Computed values

* L10 CoPt, uniaxially strained by -1% along [001]: SevenNet-l3i5 (machine-learned potential) energy relative to the unstrained structure 0.697 meV/atom, uniaxial stress (+ tensile, − compressive) -1.626 GPa
* strontium aluminum niobate (Sr2AlNbO6) in I4/m, tetragonal, uniaxially strained by +1.2% along [110]: BEEF-vdW (remark: doubtful) energy relative to the unstrained structure 1.045 meV/atom, uniaxial stress (+ tensile, − compressive) 2.428 GPa
* MgNi2Ga in P6_3/mmc, hexagonal: LDA theoretical energy gap 0.0 eV
* Ca2GeI6 in R-3m, rhombohedral: r2SCAN+D3(BJ) frequency of the lowest Γ-point optical mode (negative values denote imaginary frequencies) 13.68 cm⁻¹
* K4SSe in P4/mmm, tetragonal: GW (G0W0 from PBEsol) theoretical energy gap 3.7 eV
* Ba2YZrO6 in C2/m, +2.4% biaxial strain in the (001) plane: HSE06 theoretical energy gap 0.0 eV
* Mg4Bi in P-3m1: HSE06 theoretical energy gap 0.0 eV
* VW2S4 in C2/m: optB88-vdW magnetic moment 0.4 μB per atom
* ZrAu in P4/nmm, tetragonal: HISS theoretical energy gap 0.0 eV
* BeAl2Te4 in I-4, tetragonal: PBEsol polarization-averaged long-wavelength refractive index 2.903
* AgAuS in P2_1/m, monoclinic, ε_biax = -1% in the (100) plane: SevenNet-l3i5+D3(BJ) (machine-learned potential) energy relative to the unstrained structure 0.963 meV/atom, average in-plane stress (tensile positive) -0.708 GPa
* RbHPo in Amm2, orthorhombic: HSE06 theoretical energy gap 0.0 eV